a coherent epitaxial Re film on Au(100) (2-layer film) was studied in r²SCAN+rVV10, where its work function Φ equals 4.44 eV, its min. distance, first deposited layer to substrate gold atoms equals 2.96 Å, its q_Bader per atom (first layer) equals 0.26 e, its abs(μ_spin) per atom (Hirshfeld, top layer) equals 0.00 μB and its d-band center (ε_d) of the topmost layer relative to E_F equals -0.63 eV.
Within r2SCAN, an O vacancy near the interface of Hf0.5Zr0.5O2/SiO2 on Si(001) (0.1 Å into the amorphous Hf0.5Zr0.5O2 from interface 2, the first interface of SiO2 with Hf0.5Zr0.5O2, total charge 0, reaction: the O vacancy + H2 → 2 H on its cations) (remark: one path at one site in one model; not checked against measurements) is found to have a forward activation energy of 0.13 eV, an energy of the transition state relative to the final state of 1.82 eV and an energy change of the reaction (products minus reactants) of -1.69 eV.
wurtzite GaN with Lu on 8.33% of the cation sites (stress-free, one quasi-random Ga44Lu4N48 cell) was studied in HSE06 (remark: not checked against measurements), where its cell length a equals 3.231 Å and its unit-cell parameter c equals 5.210 Å.
Within PBEsol ΔSCF on r²SCAN geometries, a vacancy of N in wurtzite AlN (space group P63mc) (charge -1, atom: N with 4 Al at 1.84 to 1.90 Å, 3.3 Å from the defect) (remark: such values missed their lab check; the ground state's spin is unsure) is found to have an E_B(N 1s) − E_B(N 1s, perfect crystal) of -0.96 eV.
Within r²SCAN+rVV10, SiH3(NMe2) adsorbed on bare RuAl(110) (associative (non-dissociative) adsorption at 1.00 nm⁻²) (remark: at best metastable, as a reacted form is lower in r2SCAN+rVV10) is found to have a net atoms-in-molecules (Bader) charge on the adsorbate of 0.01 e and a ΔWF on adsorption of -0.91 eV.
W/Co(0001) surface alloy with 0.25 ML W in the top layer was studied in RPBE (remark: the added element's arrangement is assumed), where its d-band center of surface-layer Co relative to the Fermi level equals -1.33 eV and its d-band center of surface-layer W relative to the Fermi level equals -0.61 eV.
An N atom (in C10H24N3W; bonded to C and W; one of 2 alike) of the adsorbed product of the step O-H* + W(NtBu)2(NMe2)2 → O-W(NtBu)2(NMe2)* + HNMe2 on low-cristobalite SiO2 (101) facet terminated by single silanols at 4.9/nm² (θ = 0.61 nm⁻²) was studied in r²SCAN on r²SCAN+rVV10 geometries (remark: the product may have lower forms), where its Bader atomic charge q(N) in the electronic ground state equals -1.23 e, its Q_Bader of N (final state, incl. core-hole charge) equals -1.11 e and its screening electrons gained by the adsorbate with the core hole (Bader count, which overstates charge transfer) equals 0.15.
Within ωB97M-V//ωB97X-D3(BJ), the gas-phase ligand exchange Nb(CH3)3Cl2 + Si2H6 → NbH(CH3)3Cl + SiH3SiH2Cl is found to have an Eckart transmission coefficient for the highest-energy transition state at 100 °C of 1, an Eckart transmission coefficient for the highest-energy transition state at 200 °C of 1, an Eckart transmission coefficient for the highest-energy transition state at 300 °C of 1 and an Eckart transmission coefficient for the highest-energy transition state at 400 °C of 1.